Computed values

An O atom (bonded to 1 In, 1 Ga and 1 Zn; 2.81 Å from the defect) at interstitial H (charge -1; as H on metal; nearest metals In at 1.9 Å, In at 2.0 Å, Ga at 3.2 Å, Ga at 3.3 Å and Ga at 3.4 Å) in amorphous-phase InGaZnO4 was studied in r2SCAN meta-GGA (remark: not checked against measurements; a learned potential made the glass; usually not the lowest form at this charge; includes a lasting rearrangement of the glass; without the cell's charged background, about 0.2 eV higher per unit of positive charge; with the core hole its sign may differ), where its ΔE_B(O 1s, initial state) with respect to the pristine-film O average equals -0.01 eV and its initial-state contribution to the O 1s binding energy shift, referenced to the same atom with no defect present equals -0.01 eV.